{"compound": "ordered Cd₀.₅Mg₀.₅S₀.₅Se₀.₅", "space_group": "P3m1", "method": "DFT-PBE", "bulk modulus B_0 [GPa]": 49}
{"compound": "Ag₆InSn", "space_group": "P4/mmm", "method": "DFT-PBEsol", "cell volume per atom [A^3/atom]": 18.0}
{"compound": "Bi₂CdS₄", "system": "freestanding sheet", "method": "DFT-PBEsol", "average nearest-neighbor distance [angstrom]": 2.709, "z_max − z_min of the atomic positions [angstrom]": 9.568, "cell length a [angstrom]": 3.963, "avg. NN distance at the Cd site (6 neighbors) [angstrom]": 2.714}
{"compound": "CoMgO₂", "space_group": "Pmn2₁", "method": "AM05", "maximum local spin moment [Bohr magnetons]": 2.492}
{"compound": "WMoSSe3", "space_group": "P3m1", "system": "+3% biaxial strain in the (0001) plane, other dimensions held", "method": "GFN1-xTB (tight binding)", "computed electronic band gap [eV]": 0.28}
{"compound": "EuKPd₅Zn₅", "space_group": "Cmm2", "method": "revPBE+U", "cell volume per atom [A^3/atom]": 19.4}
{"compound": "MoS₃Ti", "space_group": "P2₁/m", "system": "-2.25% biaxial strain in the (001) plane, other dimensions held", "method": "DFT-r2SCAN", "average DOS within approximately ±0.2 eV of the Fermi level [states/eV per atom]": 0.326, "elastic strain energy [meV/atom]": 13.52, "mean in-plane stress σ_∥ (positive = tensile) [GPa]": -5.660}
{"compound": "BaIn₂", "space_group": "P4/nmm", "system": "-1.5% uniaxial strain along [110]", "method": "DFT-r2SCAN", "elastic strain energy [meV/atom]": 1.528, "σ (uniaxial, tension positive) [GPa]": -0.962}
{"compound": "PbPdRuZn", "space_group": "P4mm", "method": "DFT (LDA)", "cell volume per atom [A^3/atom]": 15.7}
{"compound": "CrTiN2", "space_group": "P63/mmc", "system": "on the lattice of CrMoN2", "method": "DFT-PBEsol", "average DOS within approximately ±0.2 eV of the Fermi level [states/eV per atom]": 0.766, "spin polarisation of the electronic states near the Fermi level [%]": -24.99, "maximum local spin moment [Bohr magnetons]": 0.240}
{"compound": "HfSiW", "space_group": "P3m1", "method": "DFT-r2SCAN", "remark": "without LO-TO splitting", "ω_max(Γ) [1/cm]": 435}
{"compound": "ordered ZrGe₀.₅Si₀.₅O₄", "space_group": "P3m1", "method": "DFT-PBEsol", "ρ [g cm⁻³]": 2.397, "average nearest-neighbor distance [angstrom]": 1.763, "cell length a [angstrom]": 5.666, "c lattice constant [angstrom]": 10.25, "avg. NN distance at the Zr site (4 neighbors) [angstrom]": 1.922}
{"compound": "Cu3Ag3Sn2", "space_group": "P4mm", "system": "-1.5% biaxial strain in the (001) plane", "method": "DFT-PBE", "computed electronic band gap [eV]": 0.00}
{"compound": "InAl3O6", "space_group": "R-3", "system": "on the lattice of GaAl3O6", "method": "DFT-r2SCAN", "lowest q = 0 optical phonon frequency ν_opt (minus sign if imaginary) [1/cm]": 125.0, "⟨ε_∞⟩": 3.171, "orientationally averaged refractive index in the long-wavelength limit": 1.781, "n_e − n_o": -0.075}
{"compound": "Ge₅Se₂SnTe₄", "space_group": "Cm", "system": "+1% uniaxial strain along [001]", "method": "DFT-PBE", "distance from Sn to its farthest first-shell neighbor [angstrom]": 3.338, "mean ε_trans [%]": -0.027}
{"compound": "HfO₈SnTi₂", "space_group": "P2", "method": "DFT (LDA)", "remark": "doubtful: it includes the strain energy of another functional's geometry", "E_f [eV/atom]": -3.16}